| Formula | Symmetry | Method | Remark | Mixing energy relative to Ti$_{4}$N and V$_{4}$N in the Pm$\bar{3}$m structure [meV/atom] |
|---|---|---|---|---|
| TiV3N | P4/mmm | r2SCAN meta-GGA | doubtful: the cell and its end members may not have kept one structure | -10.41 |
| Ti2V2N | P4/mmm | DFT (PBEsol) | doubtful: the cell and its end members may not have kept one structure | -6.013 |
| Ti5V3N2 | I4/mmm | DFT (PBEsol) | doubtful: the cell and its end members may not have kept one structure | -6.225 |